First-principles data

According to HSE06, TiNbPt14 (P-1, #2) has a density of states within about 0.4 eV of the Fermi energy of 0.577 states/eV per atom. At the PBEsol level, Co3Si (Pm-3m, #221) (spins ferromagnetic) shows a density of states within about 0.4 eV of the Fermi energy of 1.461 states/eV per atom, an electron spin polarization in an energy window around E_F of -25.56 % and a maximum local spin moment of 0.371 Bohr magnetons. According to r²SCAN, MoWIr6Ge8 (R3) (at 12 GPa) has a density of states within about 0.4 eV of the Fermi energy of 0.464 states/eV per atom. According to LDA, Ru2Cu3PtAl6 (P4/mmm) has a density of states within about 0.4 eV of the Fermi energy of 0.286 states/eV per atom. According to r²SCAN, Cr3PtAu4 (P2/m, #10) (+1.2% uniaxial strain along [100]) has a density of states within about 0.4 eV of the Fermi energy of 0.521 states/eV per atom, a maximum local spin moment of 3.834 Bohr magnetons, a strain energy of 0.834 meV atom⁻¹ and a σ (uniaxial, tension positive) of 1.654 GPa. At the r²SCAN+rVV10 level, GeIn4STe6 (P-3m1, #164) shows a density of states within about 0.4 eV of the Fermi energy of 0.246 states/eV per atom. According to r²SCAN, Ni3Pd (I4/mmm, #139) (no spin) has a density of states within about 0.4 eV of the Fermi energy of 2.175 states/eV per atom. At the r²SCAN level, MnNi5Ga6 (Immm) (+1% biaxial strain in the (001) plane) (remark: not the ground state; doubtful: it relaxed to a cell whose proportions differ from the given one's by over 8%) shows a density of states within about 0.4 eV of the Fermi energy of 0.462 states/eV per atom, an electron spin polarization in an energy window around E_F of -11.44 %, a maximum local spin moment of 3.464 Bohr magnetons, a strain energy of 1.676 meV atom⁻¹ and a mean in-plane stress σ_∥ (positive = tensile) of 2.034 GPa. According to r²SCAN, Y5Mo2Se12 (C2/m) has a density of states within about 0.4 eV of the Fermi energy of 0.339 states/eV per atom. At the HSE06 level, Mg2GdAg (I4/mmm, #139) (at 1.5 GPa) shows a density of states within about 0.4 eV of the Fermi energy of 0.391 states/eV per atom and a maximum local spin moment of 7.399 Bohr magnetons. According to MS-B86bl, Ti2CrCN2 (Fmm2, #42) (at 12 GPa) has a density of states within about 0.4 eV of the Fermi energy of 0.246 states/eV per atom and a maximum local spin moment of 2.303 Bohr magnetons. At the SCAN+rVV10 level, V6Cr2Mo3In (Immm, #71) (at 12 GPa) shows a density of states within about 0.4 eV of the Fermi energy of 0.719 states/eV per atom.